DFT results

| Formula | Symmetry | Case | Method | Remark | Result |
|---|---|---|---|---|---|
| trigonal ZnHgSe2 | P3m1 | at 1.5 GPa | PET-OMat-S (machine-learned potential) | - | V/N 26.3 Å³/atom |
| tetragonal FeCa3O4F | I4/mcm | - | PBE+U | - | V/N 13.0 Å³/atom |
| ZrSSe | - | 2D slab | DFT-LDA | doubtful | VBM depth below vacuum 5.87 eV |
| orthorhombic SnMg14Sb | Amm2 | (001) in-plane biaxial strain of +2.4%, no out-of-plane cell relaxation | GGA-PBEsol | - | mean distance to the closest neighbouring atom 3.152 Å; d_min(Sn–first shell) 3.151 Å; longest Sn bond length in the first coordination shell 3.480 Å |